r2SCAN meta-GGA run on hexagonal ordered SrZnGe0.5Sn0.5(11-20) (P-6m2, hexagonal), 8.9-Å-thick slab finished: surface energy σ = 0.87 J m⁻²
TM run on orthorhombic magnesium tetraboride (Pnma, orthorhombic), iron atom occupying a boron lattice site (Fe_B) (6-fold site), sublattice concentration 1/32 (remark: doubtful) finished: substitutional energy = 2.80 eV
HSE06 hybrid DFT run on orthorhombic Sr-Ir-Ni compound SrIrNi (Imma, orthorhombic), silver atom occupying an iridium lattice site (Ag_Ir), sublattice concentration 1/12 finished: average DOS within approximately ±0.4 eV of the Fermi level = 0.458 states/eV per atom
DFT (PBEsol) run on rhombohedral scandium carbide Sc5C (R-3m, rhombohedral) finished: E_form = -0.21 eV atom⁻¹
MACE-MPA-0 (machine-learned potential) run on tetragonal Ni3GeSe4(100) (I-42m, tetragonal), 13.4-Å-thick slab finished: surface energy σ = 0.56 J m⁻²
PBEsol+DMFT run on cubic manganese hafnium fluoride MnHfF6 (Fm-3m, cubic) finished: long-time d-shell moment in the paramagnet (maximum over sites) = 4.914 Bohr magnetons, largest instantaneous d-shell magnetic moment = 4.923 Bohr magnetons
EAM (force field) run on rhombohedral Co-Pd-Ni compound CoPd2Ni5 (R3m, rhombohedral) finished: Voigt–Reuss–Hill shear modulus = 59.71 GPa, Young's modulus E in the Hill approximation = 158.9 GPa, single-crystal elastic constant C11 = 256.0 GPa, single-crystal elastic constant C12 = 116.3 GPa, single-crystal elastic constant C13 = 98.01 GPa, single-crystal elastic constant C33 = 271.1 GPa
DFT (PBEsol) run on orthorhombic niobium tungsten carbide Nb3WC4 (Fmm2, orthorhombic) finished: volume = 11.1 Å3/atom
r2SCAN meta-GGA run on cubic Ag-In-Sn compound AgInSn (F-43m, cubic), cadmium atom occupying an indium lattice site (Cd_In), sublattice concentration 1/8 (remark: doubtful) finished: average DOS within approximately ±0.4 eV of the Fermi level = 0.369 states/eV per atom
PBEsol+DMFT run on rhombohedral barium lanthanum ruthenium oxide Ba2LaRuO6 (R-3, rhombohedral), germanium atom occupying a ruthenium lattice site (Ge_Ru), sublattice concentration 1/4 (remark: not the ground state) finished: long-time d-shell moment in the paramagnet (maximum over sites) = 2.093 Bohr magnetons, largest instantaneous d-shell magnetic moment = 2.497 Bohr magnetons
r2SCAN meta-GGA run on Al (Fm-3m), (001) surface, 8.0 Å film finished: mean nearest-neighbour distance = 2.821 Å, z_max − z_min of the slab's atomic positions = 6.025 Å, shortest interatomic contact = 2.821 Å
DFT (PBEsol) run on tetragonal Ce-Pt-In compound Ce2Pt2In (P4/mbm, tetragonal) (remark: doubtful: the average over energy may be far from the value at the Fermi level itself, and can even change the other way) finished: average DOS within approximately ±0.4 eV of the Fermi level = 2.943 states/eV per atom
MACE-MPA-0 (machine-learned potential) run on monoclinic ordered Ba0.75Sr0.25CuO2 (Cm, monoclinic) finished: Voigt–Reuss–Hill shear modulus = 36.17 GPa, Young's modulus E in the Hill approximation = 94.55 GPa, highest phonon frequency at q = 0 for the cell used in the calculation = 539.8 1/cm, mixing energy relative to SrCuO2 and BaCuO2 in the Cmcm structure = 10.80 meV atom⁻¹, ν_VRH = 0.307, aggregate compressional wave velocity VP = 4.835 km/s
r2SCAN meta-GGA run on monoclinic Ni-Au compound NiAu5(100) (C2/m, monoclinic), 13.1-Å-thick slab finished: surface energy σ = 0.99 J m⁻²
HISS run on orthorhombic barium magnesium aluminum silicide BaMgAl2Si(100) (Imm2, orthorhombic), 9.0-Å-thick slab finished: average DOS within approximately ±0.2 eV of the Fermi level = 0.225 states/eV per atom
HSE06 hybrid DFT run on tetragonal manganese zinc chromium sulfide MnZnCr4S8 (I-4m2, tetragonal), titanium atom occupying a chromium lattice site (Ti_Cr), sublattice concentration 1/8 finished: calculated highest occupied to lowest unoccupied eigenvalue gap = 1.514 eV, net spin magnetic moment per cell = 12 Bohr magnetons, largest atomic spin magnetic moment = 4.394 Bohr magnetons
DFT (PBEsol) run on tetragonal yttrium dicarbide (I4/mmm, tetragonal), sulfur atom occupying a carbon lattice site (S_C), S doping level: 6.25% finished: average DOS within approximately ±0.4 eV of the Fermi level = 0.240 states/eV per atom
DFT (PBEsol) run on tetragonal SrSnS2F(100) (P4/nmm, tetragonal), 3.9-Å-thick slab finished: surface energy σ = 0.48 J m⁻²
HISS run on Cu2SiTe3 (Cc), (010) surface, 18.7 Å film finished: calculated band gap = 0.48 eV
optB86b-vdW run on orthorhombic La2YRhPd2Sn3 (Amm2, orthorhombic) finished: calculated band gap = 0.00 eV
r²SCAN+rVV10 run on monoclinic ordered W0.75Mo0.25Se1.5Te0.5 (Cm, monoclinic), iodine atom occupying a tellurium lattice site (I_Te), sublattice concentration 1/4 finished: calculated widest gap in the density of states around EF = 0.867 eV, calculated highest occupied to lowest unoccupied eigenvalue gap = 0.000 eV
r2SCAN meta-GGA run on cubic ordered RbMg0.5Cd0.5F3 (Fm-3m, cubic), neutral fluorine vacancy defect (Vac_F), calculated in a cell of 30 atoms finished: net spin magnetic moment per cell = 1 Bohr magnetons, largest atomic spin magnetic moment = 0.174 Bohr magnetons
r2SCAN meta-GGA run on Nb5CrCN5 (Pm), Hf substituting for Nb (site 2 of 5), 1 in 10 (remark: not the ground state) finished: average DOS within approximately ±0.4 eV of the Fermi level = 0.370 states/eV per atom, spin polarization near the Fermi level = 4.38 %, largest atomic spin magnetic moment = 2.776 Bohr magnetons
HISS run on wolframite-type magnesium molybdate(110) (P2/c, monoclinic), 10.9-Å-thick slab finished: ionisation energy = 9.45 eV
WC run on tetragonal silver aluminum indium selenide AgAl3In2Se8 (P-4, tetragonal) finished: mixing energy relative to AgIn5Se8 and AgAl5Se8 in the P-42m structure = -0.861 meV atom⁻¹
HSE06 hybrid DFT run on CaRhAsF (P4/nmm), neutral Ca vacancy, 32-atom cell, from the pure elements (remark: doubtful: it includes the strain energy of another functional's geometry) finished: defect formation enthalpy ΔHf = 2.57 eV
r2SCAN meta-GGA run on WMoGe4 (Cmmm), neutral Mo vacancy, 36-atom cell finished: average DOS within approximately ±0.4 eV of the Fermi level = 0.187 states/eV per atom
WC run on tetragonal hafnium cobalt germanide HfCoGe (P4/nmm, tetragonal) finished: average DOS within approximately ±0.4 eV of the Fermi level = 0.706 states/eV per atom
N12 run on Hg2SeTe (P3m1), I substituting for Te (site 1 of 3), 1 in 9 finished: substitutional energy = 0.03 eV
optPBE-vdW run on cubic Ba-Pd compound Ba4Pd3 (I-43d, cubic), nickel atom occupying a palladium lattice site (Ni_Pd), sublattice concentration 1/12 finished: average DOS within approximately ±0.4 eV of the Fermi level = 0.576 states/eV per atom
DFT (PBEsol) run on HfZrSn2S8 (C2/m), As substituting for S (next to 1 Hf, 1 Sn and 1 Zr), 1 in 32 finished: calculated highest occupied to lowest unoccupied eigenvalue gap = 0.000 eV
HSEsol run on orthorhombic Zr-In-Sn compound ZrInSn(001) (Cmcm, orthorhombic), 6.2-Å-thick slab (remark: doubtful: it includes the strain energy of another functional's geometry) finished: surface energy σ = 1.37 J m⁻²